At the r2SCAN level, Al3Sc5 (space group C2/m) (remark: the magnetic order is undecided) shows a largest atomic magnetic moment of 0.05 μB, a saturation magnetization of 0.02 T, a Fermi-level spin polarization magnitude of 4 % and a lowest energy among non-FM spin configurations, referenced to FM of 0.0 meV per magnetic atom.
According to r2SCAN, FeMnGe2 (space group P2_1) has a largest atomic magnetic moment of 2.97 μB, a saturation magnetization of 1.01 T, a Fermi-level spin polarization magnitude of 3 % and a lowest energy among non-FM spin configurations, referenced to FM of 9 meV per magnetic atom.
At the r2SCAN level, MnGe2 (space group I4/mcm) shows a largest atomic magnetic moment of 2.69 μB, a saturation magnetization of 0.00 T, a Fermi-level spin polarization magnitude of 0.00 % and a lowest energy among non-FM spin configurations, referenced to FM of -18 meV per magnetic atom.
According to r²SCANh, GdScO3 (gadolinium scandate) (space group P6_3cm) (remark: the magnetic order is undecided) has a largest atomic magnetic moment of 6.89 μB, a saturation magnetization of 0.40 T and a lowest energy among non-FM spin configurations, referenced to FM of -3 meV per magnetic atom.
At the r²SCAN+U level, rhombohedral CuLaO3 shows a largest atomic magnetic moment of 0.79 μB, a saturation magnetization of 0.00 T and a lowest energy among non-FM spin configurations, referenced to FM of -184 meV per magnetic atom.
According to r²SCAN+rVV10, CoSc6Sb2 (space group P-62m) has a largest atomic magnetic moment of 1.06 μB, a saturation magnetization of 0.20 T, a Fermi-level spin polarization magnitude of 39 % and a lowest energy among non-FM spin configurations, referenced to FM of 64 meV per magnetic atom.
At the r²SCAN+U level, Fe2Mn3Ge3O12 garnet shows a largest atomic magnetic moment of 4.41 μB, a saturation magnetization of 0.26 T and a lowest energy among non-FM spin configurations, referenced to FM of -13 meV per magnetic atom.
According to r2SCAN, Rh4GdB4 (space group P4_2/nmc) (remark: the magnetic order is undecided) has a largest atomic magnetic moment of 7.02 μB, a saturation magnetization of 0.80 T, a Fermi-level spin polarization magnitude of 1 % and a lowest energy among non-FM spin configurations, referenced to FM of 0.0 meV per magnetic atom.
According to r2SCAN, Bi3Sr5O (space group I4/mcm) has a largest atomic magnetic moment of 0.21 μB, a saturation magnetization of 0.00 T and a lowest energy among non-FM spin configurations, referenced to FM of -7 meV per magnetic atom.
According to r²SCAN+U, Ti2Mn3Li3O10 (space group P-1) has a largest atomic magnetic moment of 3.29 μB, a saturation magnetization of 0.00 T and a lowest energy among non-FM spin configurations, referenced to FM of -22 meV per magnetic atom.
At the r2SCAN level, VTi6O12 (space group R-3) shows a largest atomic magnetic moment of 1.71 μB, a saturation magnetization of 0.31 T, a Fermi-level spin polarization magnitude of 100 % and a lowest energy among non-FM spin configurations, referenced to FM of 129 meV per magnetic atom.
At the r²SCAN+U level, Ba2V3O9 (space group P21) shows a largest atomic magnetic moment of 0.72 μB, a saturation magnetization of 0.00 T and a lowest energy among non-FM spin configurations, referenced to FM of -2 meV per magnetic atom.